1. one F atom replacing one O atom in a-InGaZnO4 cooled at a rate of 270 K ps⁻¹, site: O, original first shell: 3 Zn at 1.89/1.95/2.10 Å + 1 In at 2.17 Å: DD-PBE0 (remark: a learned potential made the glass; not checked against measurements; one site in one model) Fermi level, counted upwards from the conduction band minimum, at which the ion takes two electrons and parts into a neutral O vacancy and a distant ion (charge +1) 0.03 eV
2. uncoated ZrN(100) substrate, ordered monolayer of the thiol C8H18S (R-SH → RS* + ½ H2, R = octyl), 2-molecule cell, 3.82 molecules/nm²: optB88-vdW on rev-vdW-DF2 geometries (remark: not checked against measurements) reaction energy per molecule (from the uncoated surface and the gas, negative if favourable) -2.87 eV